First-principles data

Calculations on In$_3$Cu$_3$Ag$_4$ (space group Amm2) (at a pressure of 20 GPa) with DFT-PBEsol yield a density of states within about 0.2 eV of the Fermi energy of 0.247 states/eV per atom.